ωB97M-V//r2SCAN+rVV10 run on LaCp3 adsorbed on α-cristobalite SiO2(101) with 4.9 single silanols per nm², molecularly adsorbed at 0.61 per nm² (remark: the same calculation in r2SCAN+rVV10 missed its lab check) finished: adsorption energy (negative if bound) = -1.66 eV
rev-vdW-DF2 run on CH₂C* on Co/Si-terminated CoSi₂(110) finished: net Bader charge on the adsorbate = -1.50 e, work function change on adsorption (one adsorbate per 1.21 nm²) = -0.24 eV, highest harmonic wavenumber of the adsorbate = 3087 cm-1
ωB97X-D3(BJ) run on gaseous Te(OEt)2, name: diethoxotellurium finished: Te-O distance (center to ligand) = 1.938 Å, O-Te-O angle = 101 degrees
r2SCAN-D4/SMD//B3LYP-D4 with 12 explicit outer waters run on solution-phase equilibrium [Sr(H₂O)₉]²⁺ ⇌ [Sr(OH)(H₂O)₇]⁺ + H⁺ + H₂O (solvent: water) (remark: the same calculation in ωB97M-V/SMD missed its lab check; the method's mean absolute error on like measurements is 2.6 log units) finished: pKa at 25 °C = 10.9
ωB97M-V//ωB97X-D3(BJ) run on the gas-phase dissociation TiCl3(OPh)⁺ → TiCl2(OPh) + Cl⁺ (remark: not checked against measurements) finished: dissociation energy at 0 K = 8.19 eV
PBEsol run on fcc platinum, Li_Pt (remark: this method missed its lab check) finished: isotropic principal value of the elastic dipole (positive if it expands the crystal) = -6.6 eV
RPBE//rev-vdW-DF2 run on dissociation of adsorbed CNH into adsorbed CN and H on Mo/Si-terminated tetragonal MoSi₂(110) finished: activation barrier from the adsorbed reactant = 1.13 eV
PBEsol ΔSCF on r2SCAN+rVV10 geometries run on Ru(0001)-(2×2) with 0.25 ML of O in hcp sites, F atom (bonded to 2 Ru of the surface) of reacted hexafluorobutadiene (split into F (on Ru) and C4F5 (on O and Ru)), adsorption density 0.99 nm⁻² (remark: not checked against measurements; other products may be lower) finished: core-level F 1s binding-energy shift (relative to F bonded to C in gaseous C4F6, 1.31 Å from its heavy neighbour, after adding the adsorbate-free surface's work function) = -6.41 eV